Computed values

Calculations on the recoil ejection of HBr from the surface of (-111) surface of monoclinic HfO2, originally clean, then dosed with 6.9 HBr per nm² (kick along the outward normal to the group HBr as a whole, which has no covalent bonds to the surface and whose Br is outermost, 1.31 nm² cell at 0 K) with r²SCAN+rVV10 on r²SCAN geometries (remark: not checked against measurements) yield a rigid separation energy of neutral HBr from the surface (no atoms relaxed) of 0.48 eV.